DFT results

With r2SCAN, we obtain for hexagonal In4O4SeS (P-6m2, #187) ((0001) plane strained biaxially by -1%) an E_strain of 2.209 meV atom⁻¹ and an average in-plane stress (σ_xx + σ_yy)/2 (tensile > 0) of -2.157 GPa. With r2SCAN, we obtain for trigonal Al4In2AsPSb4 (P3m1, #156) (shear strain of +3.38% between the [1-100] and [11-20] directions) (remark: doubtful: it includes the strain energy of another functional's geometry) an E_strain of 2.888 meV atom⁻¹. Calculations on wurtzite InN (P63mc) (+3% biaxial strain in the (10-10) plane) with PBEsol yield an E_strain of 18.16 meV atom⁻¹ and an average in-plane stress (σ_xx + σ_yy)/2 (tensile > 0) of 6.335 GPa. With PBEsol, we obtain for trigonal Ga3InCu4O8 (P-3m1, #164) (shear strain of +1.5% between the [11-20] and [0001] directions) an E_strain of 0.243 meV atom⁻¹ and a shear stress of 0.401 GPa.